When the pre-reaction complex of the gas-phase ligand exchange InCl3 + Al(C2H5)3 → In(C2H5)Cl2 + Al(C2H5)2Cl (singlet state) is calculated with ωB97X-D3(BJ), the Al–Cl distance (bond formed in the reaction) is 2.50 Å and the MBO of the Al–Cl bond that forms in the reaction is 0.38. When the product complex of the gas-phase ligand exchange AlCl3 + Zn(C2H5)2 → Al(C2H5)Cl2 + Zn(C2H5)Cl (singlet) is calculated with ωB97X-D3(BJ), the r(Al–Cl) of the scissile bond is 2.27 Å, the aluminum-chlorine bond order from Mayer analysis for the bond that the reaction breaks is 0.66, the r(Zn–C) of the scissile bond is 4.46 Å, the zinc-carbon bond order from Mayer analysis for the bond that the reaction breaks is 0.00, the Al–C distance (bond formed in the reaction) is 1.93 Å and the MBO of the Al–C bond that forms in the reaction is 1.07.